Simulation summary

Compound; System; Functional; Remark; Solute-to-nearest-Ti distance for the Ag solute [Å]; Solute-to-nearest-Mo distance for the Ag solute [Å]; Magnetic moment of the Ag solute (Hirshfeld) [Bohr magnetons]; Volume of the Voronoi polyhedron around the Ag solute [Å^3]
Ag at the coincidence boundary between Mo (110) and Ti (0001); most stable site, one solute atom per 1.05 nm², matched at 15:14 surface cells, rotated by 0.4°, Ti strained by 1.4% and -0.6%; DFT-r2SCAN; "an idealized interface, with no sites tried inside the Ti; the partner has distorted; a lower, rearranged form isn't counted"; 2.74; 2.81; 0.00; 17.1